When SnCdNaKS4 (I-4, No. 82) is calculated with GGA-PBEsol (remark: doubtful: the cell and its end members may not have kept one structure), the alloy formation enthalpy from the I-4 parent compounds K2CdSnS4 and Na2CdSnS4 is -14.54 meV atom⁻¹.